gaseous PMe2Ph, name: dimethyl(phenyl)phosphine | binary-encounter-Bethe (BEB) theory on Hartree-Fock orbitals with an ωB97M-V threshold (remark: not checked against measurements) | σ$_{ion}$ (total, electron impact, 10 eV) 0.635 Å² | σ$_{ion}$ (total, electron impact, 12 eV) 1.80 Å² | σ$_{ion}$ (total, electron impact, 15 eV) 3.88 Å² | σ$_{ion}$ (total, electron impact, 20 eV) 8.46 Å² | σ$_{ion}$ (total, electron impact, 30 eV) 15.3 Å² | σ$_{ion}$ (total, electron impact, 50 eV) 20.8 Å²